Within DFT-r2SCAN, Hf substituting for Mo in β-MoGe2 in I4/mmm (1 in 16) is found to have an a-axis length of 3.328 angstrom, a c-axis lattice parameter of 8.236 angstrom, an average distance from the dopant site to its 10 nearest neighbors of 2.758 angstrom and a relative change in mean atomic volume of 1.059 %.
Sc on the Zr site in a sheet of Hf<sub>2</sub>ZrS<sub>4</sub>Se<sub>2</sub> (1 out of 4) was studied in DFT-r2SCAN, where its a-axis length equals 6.393 angstrom, its lattice parameter b equals 11.06 angstrom, its distance between the outermost atomic planes equals 3.225 angstrom, its average distance from the dopant site to its 6 nearest neighbors equals 2.623 angstrom and its relative variation of the area per atom equals -0.737 %.
Within DFT-r2SCAN, substitutional Ag (site 1 of 3) in open-framework silicon (Si24) (x_Ag = 8.33%) is found to have an a-axis length of 3.779 angstrom, a lattice parameter b of 10.56 angstrom, a c-axis lattice parameter of 13.18 angstrom, an average distance from the dopant site to its 4 nearest neighbors of 2.552 angstrom and a relative change in mean atomic volume of 0.764 %.
Within DFT-r2SCAN, cubic Mg<sub>4</sub>HfSnO<sub>8</sub> in F-43m is found to have an a-axis length of 8.589 angstrom.
Sb substituting for S (site 4 of 4) in MgCd5S6 in R3 (4.17% Sb) was studied in DFT-r2SCAN, where its a-axis length equals 7.181 angstrom, its c-axis lattice parameter equals 20.38 angstrom, its average distance from the dopant site to its 4 nearest neighbors equals 2.759 angstrom and its relative change in mean atomic volume equals 1.456 %.
Within DFT-r2SCAN, Ni substituting for Ga in D03 Fe3Ga in Fm-3m (1 in 8) is found to have an a-axis length of 5.791 angstrom, an average distance from the dopant site to its 8 nearest neighbors of 2.438 angstrom and a relative change in mean atomic volume of -0.187 %.
Nb on the Si site (site 1 of 2) in 4H-silicon carbide in P6<sub>3</sub>mc (1 out of 16) was studied in DFT-r2SCAN, where its a-axis length equals 3.107 angstrom, its c-axis lattice parameter equals 10.16 angstrom, its average distance from the dopant site to its 4 nearest neighbors equals 2.050 angstrom and its relative change in mean atomic volume equals 2.734 %.
Within DFT-r2SCAN, ThSi2-type YSi2 in I41/amd is found to have an a-axis length of 3.960 angstrom and a c-axis lattice parameter of 14.69 angstrom. Experimentally, YSi2 (I41/amd) has a = 4.04, c = 13.42 Å (alpha-ThSi2 type).
Within DFT-r2SCAN, tetragonal Ti<sub>2</sub>NbZn in I4/mmm is found to have an a-axis length of 3.966 angstrom, a c-axis lattice parameter of 8.322 angstrom, a calculated density of 6.446 g/cm³, a ⟨d<sub>NN</sub>⟩ of 2.804 angstrom and a separation of the closest pair of atoms of 2.804 angstrom.
Ga on the As site (4-fold site) in orthorhombic LaCoNiAs<sub>2</sub> in Cmme (1 out of 12) was studied in DFT-r2SCAN, where its a-axis length equals 5.952 angstrom, its lattice parameter b equals 5.951 angstrom, its c-axis lattice parameter equals 9.463 angstrom, its average distance from the dopant site to its 4 nearest neighbors equals 2.418 angstrom and its relative change in mean atomic volume equals 0.010 %.
Te substituting for I in Na2ScO6I in R-3 (1 in 4) was studied in DFT-r2SCAN, where its a-axis length equals 5.494 angstrom, its c-axis lattice parameter equals 13.50 angstrom, its average distance from the dopant site to its 6 nearest neighbors equals 1.905 angstrom and its relative change in mean atomic volume equals 0.987 %.
Within DFT-r2SCAN, Zn on the Pt site in Cu3Au-type VPt<sub>3</sub> (1 out of 24) is found to have an a-axis length of 3.896 angstrom, an average distance from the dopant site to its 12 nearest neighbors of 2.742 angstrom and a relative change in mean atomic volume of -0.203 %.
Within DFT-r2SCAN, Ga on the Cd site in tetragonal MgCdZn<sub>2</sub>O<sub>4</sub> in I-4 (1 out of 5) is found to have an a-axis length of 4.655 angstrom, a c-axis lattice parameter of 9.336 angstrom, an average distance from the dopant site to its 4 nearest neighbors of 1.883 angstrom and a relative change in mean atomic volume of -1.137 %.
orthorhombic La<sub>2</sub>Au<sub>4</sub>Ga<sub>3</sub>Si in C222 was studied in DFT-r2SCAN, where its a-axis length equals 6.331 angstrom, its lattice parameter b equals 6.333 angstrom and its c-axis lattice parameter equals 10.26 angstrom.
Within DFT-r2SCAN, monoclinic Pt<sub>7</sub>NiSi<sub>8</sub> in Pm is found to have an a-axis length of 5.548 angstrom, a lattice parameter b of 3.571 angstrom and a c-axis lattice parameter of 11.87 angstrom.
Ge substituting for Ga in CaPtPdGa2 in I-4m2 (1 in 10) was studied in DFT-r2SCAN, where its a-axis length equals 4.176 angstrom, its c-axis lattice parameter equals 10.65 angstrom, its average distance from the dopant site to its 5 nearest neighbors equals 2.512 angstrom and its relative change in mean atomic volume equals -0.317 %.
Within DFT-r2SCAN, CdHg3STe3 in Pmm2 is found to have an a-axis length of 4.544 angstrom, a lattice parameter b of 4.552 angstrom and a c-axis lattice parameter of 12.72 angstrom.
Li on the Au site (site 2 of 3) in orthorhombic La<sub>2</sub>Au<sub>4</sub>AgGa<sub>3</sub> in C222 (1 out of 12) was studied in DFT-r2SCAN (remark: doubtful: the cells may differ in a second way, such as a distortion that only some of them made, so their differences needn't come from the stated change), where its a-axis length equals 6.339 angstrom, its lattice parameter b equals 6.341 angstrom, its c-axis lattice parameter equals 10.57 angstrom, its average distance from the dopant site to its 4 nearest neighbors equals 2.627 angstrom and its relative change in mean atomic volume equals -0.371 %.
Within DFT-r2SCAN, Li on the Co site in L21 Co<sub>2</sub>FeAl (x_Li = 12.5%) is found to have an a-axis length of 5.680 angstrom, an average distance from the dopant site to its 8 nearest neighbors of 2.478 angstrom and a relative change in mean atomic volume of 1.216 %.
Sc2AsSe in P4/mmm was studied in DFT-r2SCAN, where its a-axis length equals 3.865 angstrom and its c-axis lattice parameter equals 5.458 angstrom.
rhombohedral potassium hexachlorocadmate in R-3c was studied in DFT-r2SCAN, where its a-axis length equals 12.11 angstrom and its c-axis lattice parameter equals 14.93 angstrom. Measurements on it find a = 12.105, c = 14.909 Å (K4CdCl6 type).
Sb on the Ti site in tetragonal Cs<sub>2</sub>Ag<sub>2</sub>TiS<sub>4</sub> in P4<sub>2</sub>/mcm (1 out of 4) was studied in DFT-r2SCAN, where its a-axis length equals 6.120 angstrom, its c-axis lattice parameter equals 13.80 angstrom, its average distance from the dopant site to its 4 nearest neighbors equals 2.497 angstrom and its relative change in mean atomic volume equals 2.083 %.
Within DFT-HSE06, Ag on the Ta site in M'-yttrium tantalate (1 out of 4) is found to have an a-axis length of 5.092 angstrom, a lattice parameter b of 5.499 angstrom, a c-axis lattice parameter of 5.326 angstrom, an average distance from the dopant site to its 6 nearest neighbors of 1.999 angstrom and a relative change in mean atomic volume of 0.613 %.
Ca on the Ba site in rhombohedral BaOsF<sub>6</sub> in R-3m (1 out of 4) was studied in DFT-r2SCAN, where its a-axis length equals 7.443 angstrom, its c-axis lattice parameter equals 7.104 angstrom, its average distance from the dopant site to its 12 nearest neighbors equals 2.667 angstrom and its relative change in mean atomic volume equals -3.875 %.